DFT results

K2MnU2Se6 (space group C2/m) by r2SCAN+rVV10 -> Mn NQCC (absolute value) 8.62 MHz, highest pure quadrupole resonance frequency of manganese 2.32 MHz
V3Sb(PO4)6 (space group P1) by DFT (r2SCAN) -> linear pressure coefficient of Eg -13.5 meV/GPa, calculated band gap volume deformation potential 0.82 eV, calculated slope of the minimum direct gap vs. ln(V/V0) 0.77 eV, volume dependence of the magnetic moment, ∂ln m/∂ln V 0.17, modulus of hydrostatic compression 61.1 GPa
C14H4Cl2N2O6 (space group P21/c) by r2SCAN+rVV10 -> E_above_hull 497 meV per atom, cohesive energy Ec 5.35 eV/atom, calculated density 1.90 g/cm3
Sr8ZnGa2 (space group C2/m) by DFT (r2SCAN) -> elastic stiffness constant C44 16.4 GPa, elastic stiffness constant C55 6.6 GPa, elastic stiffness constant C66 18.1 GPa, elastic stiffness constant C15 -3.4 GPa, elastic stiffness constant C25 -0.4 GPa, elastic stiffness constant C35 -1.8 GPa
Zr4CoAu (space group P4/mmm) by DFT (r2SCAN) -> density of states at the Fermi energy 0.49 per eV per atom
Rb6AlAs3 (space group P2_1/m) by r2SCAN+rVV10 -> rubidium 4p occupation number per atom 6.0, rubidium 4p band centre (filled states only, valence band top at zero) -12.43 eV, aluminum 3p occupation number per atom 2.0, arsenic 4s occupation number per atom 1.7, arsenic 4s band centre (filled states only, valence band top at zero) -9.41 eV, arsenic 4p occupation number per atom 4.6
Ca2NiRhGe4 (space group Amm2) by DFT (r2SCAN) -> plasma energy ħω_p 4.66 eV, √⟨v_F²⟩ 6.45 ×10⁵ m/s, ρλ 15.1 ×10⁻¹⁶ Ω m², minimum plasma frequency 3.93 eV, Drude plasma energy (maximum over directions) 5.13 eV, ρλ product along the best axis 13.3 ×10⁻¹⁶ Ω m²
AgSb2F12 (silver(II) hexafluoroantimonate) (space group P-1) by r2SCAN+rVV10 -> fluorine 2p occupation number per atom 5.6, fluorine 2p band centre (filled states only, valence band top at zero) -2.46 eV
Sr2Au3In4Bi (space group P-4m2) by DFT (r2SCAN) -> average Sr Bader charge 1.44 e, average Au Bader charge -1.18 e, average In Bader charge 0.23 e, average Bi Bader charge -0.27 e
CsPu2O8 (space group P1) by DFT (r2SCAN) -> formation energy per atom -2.11 eV/atom
Mg30CoTiO32 (space group P4/mmm) by r2SCAN+U -> electron mass parallel to the c-axis 5.5 m_0
TiCu4ZnIn2 (space group P4/mmm) by DFT (r2SCAN) -> B0 119 GPa